Calculated properties

a-In-Zn-O (cation ratio In:Zn = 2:1), O atom (of a hydroxyl; neighbours In at 2.13 Å (which has 6 O), In at 2.16 Å (6 O); H at 0.992 Å; 0.99 Å from the defect) at interstitial H (charge +1; as a hydroxyl; nearest metals In at 2.6 Å, In at 2.7 Å, In at 3.0 Å, In at 3.1 Å and In at 3.1 Å) by r2SCAN with half a core hole (remark: such values missed their lab check; a learned potential made the glass; includes a lasting rearrangement of the glass) -> oxygen K-edge absorption threshold shift ΔE relative to the same atom in the absence of the defect 1.83 eV, O K-edge XAS centroid shift vs. the same atom in the defect-free structure 1.64 eV
In-Ga-Zn oxide (amorphous, 2:1:3 metal atomic ratio), O atom (neighbours Zn at 1.94 Å (which has 3 O), Zn at 1.97 Å (3 O), Zn at 2.01 Å (4 O), Zn at 2.06 Å (4 O); 3.24 Å from the defect) at an O vacancy (charge 0; the missing O was bonded to 2 In and 2 Zn; nearest metals In at 1.3 Å, Zn at 2.1 Å, In at 2.4 Å, Zn at 3.1 Å and Zn at 3.1 Å) by r2SCAN with a full core hole (remark: such values missed their lab check; a learned potential made the glass) -> oxygen K-edge absorption threshold shift ΔE relative to the same atom in the absence of the defect -0.23 eV, O K-edge XAS centroid shift vs. the same atom in the defect-free structure 0.12 eV
amorphous Ga-Zn oxide (Ga:Zn = 5:1), O atom (neighbours Ga at 1.84 Å (which has 3 O), Ga at 1.86 Å (4 O), Zn at 1.87 Å (4 O); 2.96 Å from the defect) at an O vacancy (charge 0; the missing O was bonded to 3 Ga; nearest metals Ga at 1.5 Å, Ga at 1.6 Å, Ga at 2.2 Å, Ga at 3.4 Å and Ga at 3.7 Å) by r2SCAN with half a core hole (remark: such values missed their lab check; a learned potential made the glass) -> oxygen K-edge absorption threshold shift ΔE relative to the same atom in the absence of the defect -0.34 eV, O K-edge XAS centroid shift vs. the same atom in the defect-free structure -0.20 eV
In-Ga-Zn oxide (amorphous, 3:2:1 metal atomic ratio), hydroxyl's O at interstitial H (charge +1) by LAK with a full core hole on r2SCAN geometries (remark: such values missed their lab check; a learned potential made the glass; some sites include a lasting rearrangement of the glass) -> avg. O K-edge XAS ΔE_onset (32 sites, ref. same atom without defect) 1.86 eV, shift in the O K-edge onset energy relative to the same atom in the defect-free structure, lowest value among 32 sites 0.86 eV, change in onset energy of an atom's O K-edge absorption on introducing the defect, highest of 32 sites 2.50 eV, standard deviation (1σ) of the O K-edge absorption onset shift over 32 sites 0.40 eV, O K-edge XANES onset energy shift with respect to the same atom in the defect-free host, averaged over the 3 sites where the absorber is bonded to 1 Ga and 1 Zn 1.71 eV, O K-edge XAS onset shift versus the same atom in the defect-free cell, averaged over 4 sites with 2 In neighbours 1.34 eV
amorphous In-Ga oxide (In:Ga = 1:5), O atom (neighbours Ga at 1.90 Å (which has 4 O), Ga at 1.98 Å (4 O), Ga at 2.01 Å (4 O); 1.87 Å from the defect) at an O vacancy (charge +2; the missing O was bonded to 3 Ga; nearest metals Ga at 1.8 Å, Ga at 1.9 Å, Ga at 3.3 Å, Ga at 3.5 Å and Ga at 3.6 Å) by r2SCAN with half a core hole (remark: such values missed their lab check; a learned potential made the glass; includes a lasting rearrangement of the glass) -> oxygen K-edge absorption threshold shift ΔE relative to the same atom in the absence of the defect 0.40 eV, O K-edge XAS centroid shift vs. the same atom in the defect-free structure -0.35 eV
In-Ga-Zn oxide (amorphous, 1:4:1 metal atomic ratio), O atom (neighbours Ga at 1.85 Å (which has 4 O), Ga at 1.87 Å (4 O), In at 2.28 Å (6 O); 2.49 Å from the defect) at an O vacancy (charge 0; the missing O was bonded to 2 Ga and 1 Zn; nearest metals Ga at 1.6 Å, Zn at 1.7 Å, Ga at 2.2 Å, Ga at 2.6 Å and In at 3.3 Å) by r2SCAN with a full core hole (remark: such values missed their lab check; a learned potential made the glass) -> oxygen K-edge absorption threshold shift ΔE relative to the same atom in the absence of the defect -0.27 eV, O K-edge XAS centroid shift vs. the same atom in the defect-free structure -0.21 eV
In-Ga-Zn oxide (amorphous, 1:1:2 metal atomic ratio), O atom (neighbours Ga at 1.79 Å (which has 4 O), Zn at 1.97 Å (4 O), In at 2.06 Å (5 O); 2.7 Å from the defect) at an O vacancy (charge +2; the missing O was bonded to 2 Ga and 1 Zn; nearest metals Zn at 2.6 Å, Ga at 2.9 Å, Ga at 3.0 Å, Zn at 3.1 Å and Zn at 3.2 Å) by r2SCAN with a full core hole (remark: such values missed their lab check; a learned potential made the glass; includes a lasting rearrangement of the glass) -> oxygen K-edge absorption threshold shift ΔE relative to the same atom in the absence of the defect -0.04 eV, O K-edge XAS centroid shift vs. the same atom in the defect-free structure -0.11 eV
amorphous InGaZnO4 of low density (5.53 g/cm³), O atom (neighbours Ga at 1.88 Å (which has 4 O), Ga at 1.91 Å (4 O), Zn at 2.06 Å (4 O), Zn at 2.40 Å (4 O); 2.29 Å from the defect) at an O vacancy (charge 0; the missing O was bonded to 1 In, 1 Ga and 1 Zn; nearest metals Zn at 2.2 Å, In at 2.2 Å, Ga at 2.6 Å, Zn at 3.2 Å and Zn at 3.3 Å) by r2SCAN with half a core hole (remark: such values missed their lab check; a learned potential made the glass; it may ionize in a larger cell) -> oxygen K-edge absorption threshold shift ΔE relative to the same atom in the absence of the defect -0.05 eV, O K-edge XAS centroid shift vs. the same atom in the defect-free structure -0.41 eV